Computed values

crystal & symmetry & theory & result \\
\hline
cubic Sn2Ba3O5S2 & I213, cubic & r2SCAN+rVV10 & interband spacing to the next-higher band at the electron band edge 2.22 eV; minimum splitting between the top two valence bands near the VBM 0.00 eV; hole effective mass in the lightest direction 3.33 mₑ; mh* along the heaviest direction 3.33 mₑ; energy separation between the VBM and the opposite-spin valence band edge 0.00 eV; energy separation between the highest and second-highest valence bands at the VBM k-point 0.04 eV \\
zavaritskite (BiOF) & - & DFT-r2SCAN & clamped-ion dielectric constant ε∞ for polaron modeling 4.58 \\